Computed values

According to HSE06, the La3Si2C2 (100) surface (No. 139) (9.5 Å film) has a work function of 3.2 eV.
According to r2SCAN, aluminum substituting for silicon (Al_Si) in MoIrSi (No. 62) (1 in 8) has a near-Fermi-level density of states (DOS, window half-width ≈ 0.4 eV) of 0.644 states/eV per atom.
At the WC level, the Mg2Sc3Cu (110) surface (No. 123) (9.2 Å film) shows a work function of 3.5 eV.
At the r2SCAN level, the (100) surface of CaIrNiP2 (I-4m2) (9.9 Å film) shows a work function of 4.0 eV.
At the HSE06 level, the Rh3Zn2Al (010) surface (No. 65) (18.9 Å film) (remark: doubtful: it includes the strain energy of another functional's geometry) shows a specific surface energy of 2.1 J m⁻².
According to DD-PBE0, a neutral vacancy on the tellurium sublattice (V_Te) (site 1 of 2) in Mg3Cd3S4Te2 (No. 6) (48-atom cell) has a calculated largest gap near E_F of 2.348 eV and a calculated energy of the lowest unoccupied state relative to the highest occupied state of 2.348 eV.
According to r2SCAN+SOC, nitrogen substituting for carbon (N_C) (site 3 of 7) in Hf4Nb2TiC7 (No. 44) (1 in 14) (remark: doubtful: it includes the strain energy of another functional's geometry) has a substitution energy E_sub of -2.0 eV.
According to PBEsol, a neutral vacancy on the palladium sublattice (V_Pd) (site 4 of 5) in Sc3Pd12Sn (No. 123) (32-atom cell) has a near-Fermi-level density of states (DOS, window half-width ≈ 0.4 eV) of 0.579 states/eV per atom.
According to PBEsol, Au6GeBi2 (No. 164) has a calculated energy gap of 0.0 eV.
At the PET-OMat-S+D3(BJ) (machine-learned potential) level, sodium substituting for strontium (Na_Sr) in SrBi2O4 (No. 12) (1 in 4) shows a substitution energy E_sub of 4.4 eV.
According to PBEsol, the Nb2W (001) surface (No. 139) (9.7 Å film) has a specific surface energy of 2.8 J m⁻².
At the r2SCAN level, the La2Hf2O5Se2 (101) surface (No. 139) (8.0 Å film) shows a calculated energy gap of 2.2 eV.
At the HSE06 level, silver substituting for copper (Ag_Cu) in chalcopyrite CuBSe2 (No. 122) (1 in 10) shows a calculated largest gap near E_F of 2.446 eV and a calculated energy of the lowest unoccupied state relative to the highest occupied state of 2.446 eV.
According to PBEsol+D3(BJ), a free-standing 2D crystal of ordered SnS1.5Te0.5 (No. 26) (2 layers) (remark: doubtful) has a work function of 5.7 eV.
At the r2SCAN-L level, a neutral vacancy on the nickel sublattice (V_Ni) in NiCu2Si (No. 119) (32-atom cell, from the pure elements) (remark: doubtful: it includes the strain energy of another functional's geometry) shows an E_form of 0.9 eV.
At the LDA level, Ga3Al4N7 (No. 166) shows a calculated largest gap near E_F of 2.355 eV and a calculated energy of the lowest unoccupied state relative to the highest occupied state of 2.355 eV.
According to r2SCAN+rVV10, the (11-20) surface of Co2PdNi4 (R-3m) (3.8 Å film) has a calculated energy gap of 0.0 eV.
At the PBEsol level, Hf2CS (No. 160) shows a bulk modulus B of 190 GPa.
At the PBEsol level, a neutral vacancy on the arsenic sublattice (V_As) (site 1 of 3) in Ba2AgCu3As4 (No. 115) (30-atom cell) shows a near-Fermi-level density of states (DOS, window half-width ≈ 0.4 eV) of 0.353 states/eV per atom.
According to MS-B86bl, RhPdAs (No. 129) has a near-Fermi-level density of states (DOS, window half-width ≈ 0.2 eV) of 0.153 states/eV per atom.
According to SevenNet-l3i5 (machine-learned potential), a neutral vacancy on the tin sublattice (V_Sn) in CuSnSb (No. 156) (27-atom cell, from the pure elements) has an E_form of 0.8 eV.
At the r2SCAN level, the HfNbCN (11-20) surface (No. 156) (7.8 Å film) shows a specific surface energy of 3.1 J m⁻².
According to vdW-DF-cx, the Ni3Ge2 (0001) surface (No. 166) (18.3 Å film) has a near-Fermi-level density of states (DOS, window half-width ≈ 0.2 eV) of 0.592 states/eV per atom.
According to HISS, the Ca3Sc2HfAs6 (010) surface (No. 12) (17.7 Å film) (remark: doubtful: this k-mesh is coarse for a metal) has a work function of 4.5 eV.